Ni(acac)2 adsorbed on Ni/Si-terminated NiSi(010) (axes b < a < c), acac: acetylacetonate / optB88-vdW//rev-vdW-DF2 (remark: the same calculation in rev-vdW-DF2 missed its lab check on binding energies) / free energy of adsorption with harmonic vibrational contributions at 200 °C and 10 Pa -2.28 eV / free energy of adsorption with harmonic vibrational contributions at 300 °C and 10 Pa -1.97 eV / free energy of adsorption with harmonic vibrational contributions at 400 °C and 10 Pa -1.66 eV
SiH4 on the Si/Ti-terminated C54 TiSi2(131) surface (a < b < c setting) / RPBE//rev-vdW-DF2 (remark: the same calculation in rev-vdW-DF2 missed its lab check on binding energies; some starts fell apart, so it may be short-lived) / free energy of adsorption with harmonic vibrational contributions at 200 °C and 10 Pa 0.70 eV / free energy of adsorption with harmonic vibrational contributions at 300 °C and 10 Pa 0.94 eV / free energy of adsorption with harmonic vibrational contributions at 400 °C and 10 Pa 1.17 eV
Al(N(CH3)2)3 on Al-terminated Ni2Al3(10-11) / rev-vdW-DF2 (remark: this method missed its lab check on binding energies) / free energy of adsorption with harmonic vibrational contributions at 200 °C and 10 Pa -1.65 eV / free energy of adsorption with harmonic vibrational contributions at 300 °C and 10 Pa -1.34 eV / free energy of adsorption with harmonic vibrational contributions at 400 °C and 10 Pa -1.04 eV
AlI3 on the Al-terminated (100) surface of NiAl / RPBE//rev-vdW-DF2 (remark: the same calculation in rev-vdW-DF2 missed its lab check on binding energies; some starts fell apart, so it may be short-lived) / free energy of adsorption with harmonic vibrational contributions at 200 °C and 10 Pa -0.53 eV / free energy of adsorption with harmonic vibrational contributions at 300 °C and 10 Pa -0.28 eV / free energy of adsorption with harmonic vibrational contributions at 400 °C and 10 Pa -0.03 eV
Al(CH3CH(CH2)CH3)Cl2 adsorbed on Al/Cu-terminated η2-CuAl(001) (axes b < c < a) / rev-vdW-DF2 (remark: this method missed its lab check on binding energies) / free energy of adsorption with harmonic vibrational contributions at 200 °C and 10 Pa -0.82 eV / free energy of adsorption with harmonic vibrational contributions at 300 °C and 10 Pa -0.54 eV / free energy of adsorption with harmonic vibrational contributions at 400 °C and 10 Pa -0.26 eV
adsorbed Al(C2H5)2Cl on the Al-terminated γ-TiAl(110) surface / optB88-vdW//rev-vdW-DF2 (remark: the same calculation in rev-vdW-DF2 missed its lab check on binding energies; some starts fell apart, so it may be short-lived) / free energy of adsorption with harmonic vibrational contributions at 200 °C and 10 Pa -0.10 eV / free energy of adsorption with harmonic vibrational contributions at 300 °C and 10 Pa 0.18 eV
AlBr2Cl adsorbed on Al-terminated D023-ZrAl3(110) / optB88-vdW//rev-vdW-DF2 (remark: the same calculation in rev-vdW-DF2 missed its lab check on binding energies) / free energy of adsorption with harmonic vibrational contributions at 200 °C and 10 Pa -0.96 eV / free energy of adsorption with harmonic vibrational contributions at 300 °C and 10 Pa -0.70 eV / free energy of adsorption with harmonic vibrational contributions at 400 °C and 10 Pa -0.44 eV
SiF3N(CH3)2 on δ-Ni2Si(100), Ni-terminated, in the b < a < c axis setting / r2SCAN+rVV10//rev-vdW-DF2 (remark: the same calculation in rev-vdW-DF2 missed its lab check on binding energies) / free energy of adsorption with harmonic vibrational contributions at 200 °C and 10 Pa 0.03 eV / free energy of adsorption with harmonic vibrational contributions at 300 °C and 10 Pa 0.30 eV